Simulation summary

Mg₂Cu₃P (space group P6₃/mmc), Au at the Mg position (Au_Mg), 1 of 12 replaced by r2SCAN+D3(BJ) → electronic DOS in a window of about ±0.4 eV centered on the Fermi energy 0.191 states/eV per atom
Ti₃Zn₂O (space group P4₁32), Al at the Zn position (Al_Zn), 1 of 8 replaced by r2SCAN → electronic DOS in a window of about ±0.4 eV centered on the Fermi energy 0.790 states/eV per atom
Hf2WAl3 (space group R-3m) by r2SCAN → electronic DOS in a window of about ±0.4 eV centered on the Fermi energy 0.553 states/eV per atom
Ta₄Al₃ (space group P6/mmm) by r2SCAN → electronic DOS in a window of about ±0.4 eV centered on the Fermi energy 0.699 states/eV per atom
Ta4SiSe8 (space group F-43m) by vdW-DF3-opt2 → electronic DOS in a window of about ±0.4 eV centered on the Fermi energy 0.589 states/eV per atom
ZrNi₂Si₂ (space group I4/mmm), Ag at the Ni position (Ag_Ni), 1 of 10 replaced by r2SCAN → electronic DOS in a window of about ±0.4 eV centered on the Fermi energy 0.527 states/eV per atom
Ta4CuTe4Se4 (space group I-4m2) by r2SCAN → electronic DOS in a window of about ±0.4 eV centered on the Fermi energy 0.658 states/eV per atom
LaYSbTe (space group R3m) by r2SCAN+rVV10 → electronic DOS in a window of about ±0.4 eV centered on the Fermi energy 0.432 states/eV per atom
HfZr₂MoC₄ (space group R3m) by r2SCAN+SOC → electronic DOS in a window of about ±0.4 eV centered on the Fermi energy 0.234 states/eV per atom
B2 FeSi, In at the Fe position (In_Fe), 1 of 16 replaced by r2SCAN → electronic DOS in a window of about ±0.4 eV centered on the Fermi energy 0.634 states/eV per atom
TiTaN (space group P3m1), P at the N position (P_N), 1 of 9 replaced by r2SCAN+D3(BJ)-ATM → electronic DOS in a window of about ±0.4 eV centered on the Fermi energy 0.320 states/eV per atom
Mn₃Ge (space group P6₃/mmc) by TASK → electronic DOS in a window of about ±0.4 eV centered on the Fermi energy 0.543 states/eV per atom, spin polarization ratio near the Fermi energy -27.46 %, maximum site-projected spin moment 3.166 μ_B; vs experiment: ordered moment 2.4 μB (D0_19, for Mn, 77 K, composition Mn3.4Ge)